Rh-Pt-Cu-Ni compound RhPt2Cu4Ni in I4/mmm, No. 139, -1.5% (001) biaxial strain by r²SCAN -> unit cell dimension a 5.234 angstrom, c 7.381 angstrom, calculated density 13.23 g/cm³, average nearest-neighbour interatomic distance 2.613 angstrom, shortest Cu–X distance (X in the first shell) 2.613 angstrom, distance from copper to the furthest atom in its first coordination sphere 2.617 angstrom
Mn2Co3Pt4Ni3 in P2/m by r²SCAN -> density of states within about 0.4 eV of the Fermi energy 0.847 states/eV per atom, spin polarisation of the electronic states near the Fermi level -48.67 %, highest spin moment of any atom 3.705 μB
CsRbNaAs (cesium rubidium sodium arsenide) in P6_3mc, No. 186, at 4 GPa by DFT-LDA -> effective mass of electrons 0.15 mₑ
Ta-Pd compound Ta3Pd2 in I4/mmm, No. 139 by r²SCAN -> density of states within about 0.2 eV of the Fermi energy 0.657 states/eV per atom
UAgCu4 in F-43m by GGA-PBEsol (remark: not the ground state) -> unit cell dimension a 7.034 angstrom, calculated density 11.45 g/cm³, average nearest-neighbour interatomic distance 2.613 angstrom; vs experimental value: a = 7.115 Å (AuBe5 type)
Ge3Si3C2 in Pmm2, No. 25, uniaxially strained by -3.6% along [001], zero transverse strain by r²SCAN -> photon energy at which the absorption coefficient reaches 10 μm⁻¹ 2.330 eV, 589 nm reflectivity 34.13 %, index of refraction n for 589 nm light 3.777, imaginary refractive index (589 nm) 0.342, index of refraction n for 193 nm light 1.573, imaginary refractive index (193 nm) 3.198
nitrogen in P4_2/mnm, No. 136, at 1 GPa by rVV10 -> direction-averaged hole mass mh (harmonic mean) 4.100 mₑ
Rb2TlAs (rubidium thallium arsenide) in Amm2, No. 38 by HSE -> volume 40.6 A^3/atom